product complex of the gas-phase abstraction Ti(N(CH3)2)3Cp + OH → Ti(CH3NCH2)(N(CH3)2)2Cp + H2O, doublet / ωB97X-D3(BJ) / distance between the C and H atoms whose bond is broken in the reaction 3.04 angstrom / bond order (Mayer) of the C–H bond broken on going from reactants to products 0.00 / r(O–H) for the bond made in the reaction 0.99 angstrom / Mayer bond order (MBO) of the O–H bond created during the reaction 0.95
the reactant complex of the gas-phase abstraction Ru(EtCp)2 + F → Ru(cyclo[C(CHCH3)CHCHCHCH])(EtCp) + HF, doublet / ωB97X-D3(BJ) / distance between the C and H atoms whose bond is broken in the reaction 1.10 angstrom / bond order (Mayer) of the C–H bond broken on going from reactants to products 0.92 / r(F–H) for the bond made in the reaction 2.34 angstrom / Mayer bond order (MBO) of the F–H bond created during the reaction 0.00